Simulation summary

compound & space group & system & method & result \\
\hline
Ba2GeO4 & Ama2 & - & MACE-MPA-0 (machine-learned potential) & formation energy -2.56 eV/atom \\
LiHf$_{3}$O$_{6}$ & Cm, #8 & same cell size and shape as LiTi$_{3}$O$_{6}$ & AM05 & density of states within about 0.2 eV of the Fermi level 0.192 states/eV per atom \\
LiZnCdGaSe4 & I-4 & +2.25% biaxial strain in the (110) plane & B1WC & theoretical band gap 2.20 eV \\
Mo$_{4}$AuGeC$_{2}$ & P$\bar{6}$m2, #187 & -0.8% [11$\bar{2}$0] uniaxial strain & HISS & theoretical band gap 0.00 eV \\